Computed values

Within PBE, NiRuSi4 (space group P4/mmm, no. 123) is found to have an elastic constant C33 of 204.5 GPa and an elastic constant C44 of 70.80 GPa.